When a neutral Zr vacancy (next to 2 C and 1 O) in Zr4CO (Pnc2) (24-atom cell) is calculated with r²SCAN, the avg. 1NN radial relaxation around the defect (+ outward, − inward) is 0.094 Å and the max. displacement of host atoms is 0.147 Å. When a neutral O vacancy (next to 1 Fe and 1 Ta) in Ba2FeTaO6 (P4/mmm) (30-atom cell) is calculated with r²SCAN (remark: not the ground state), the avg. 1NN radial relaxation around the defect (+ outward, − inward) is 0.000 Å and the max. displacement of host atoms is 0.154 Å.